First-principles data

According to PBEsol, UAu<sub>2</sub> in Cmmm, #65 (under biaxial strain of +1% in the (001) plane) has a net magnetic moment of 0.00 μB per atom. According to PET-OMAD-S (machine-learned potential), ordered Hg<sub>0.2</sub>Cd<sub>0.8</sub>Se in I-4, #82 (remark: without LO-TO splitting) has a highest zone-center phonon frequency of 189 cm⁻¹. At the PBEsol level, V2Ru4ZnSi in P4/nmm (+4.5% biaxial strain in the (100) plane) shows a density of states within about 0.4 eV of the Fermi level of 0.415 states/eV per atom, an energy relative to the unstrained cell of 60.01 meV/atom and a mean in-plane stress, positive in tension of 15.32 GPa. At the WC level, Co4N in Pm-3m (+2.25% biaxial strain in the (001) plane) shows a calculated band gap of 0.00 eV. At the MS1 level, Ba<sub>2</sub>TiGeO<sub>6</sub> in P4/mmm, #123 shows a median energy of the optical transitions of 7.834 eV. According to HSE06, MnFe<sub>8</sub>Pt<sub>3</sub> in P2/m, #10 (remark: not the ground state) has a calculated band gap of 0.00 eV. According to r2SCAN, CdPbP2 in P-4m2 has a density of 5.851 g/cm³, a mean distance to the nearest neighbour of 2.582 Å, a lattice constant a of 4.245 Å, a lattice constant c of 6.010 Å and a mean distance from the Pb site to its 4 nearest neighbours of 2.638 Å. According to r2SCAN+D3(BJ)-ATM, Ca<sub>2</sub>Ti<sub>2</sub>SnO<sub>8</sub> in C2/m, #12 (under uniaxial strain of -1.5% in the [001] direction) has a volume of 12.7 Å³ per atom. According to r2SCAN+rVV10, Au<sub>9</sub>Zn<sub>2</sub> in C2/m, #12 (remark: doubtful: it includes the strain energy of another functional's geometry) has a formation energy of -0.09 eV per atom. At the MS1 level, Pt<sub>5</sub>AgP in P4/mmm, #123 shows a formation energy of -0.16 eV per atom. At the Stillinger-Weber (force field) level, Zn<sub>4</sub>SSe<sub>2</sub>Te in Pmm2, #25 (at 2 GPa) shows a volume of 23.0 Å³ per atom. According to HSE03, KCN<sub>5</sub>O<sub>2</sub> in Cc, #9 has a calculated smallest direct gap of 4.051 eV.